DFT results

Calculations on YSc<sub>2</sub>Ni<sub>3</sub> in P4/mmm, no. 123 with DFT-r2SCAN yield a density of states N(E) averaged over approximately E<sub>F</sub> ± 0.2 eV of 0.651 states/eV per atom, a free-carrier plasma energy averaged over all directions of 5.753 eV, an ω<sub>p</sub> (basal plane) of 5.901 eV, a Drude ħω_p (c-axis component) of 5.445 eV, an orientationally averaged ρλ figure of merit of 8.420 10⁻¹⁶ Ω m² and a ρ<sub>0λ</sub> within the basal plane of 8.212 10⁻¹⁶ Ω m².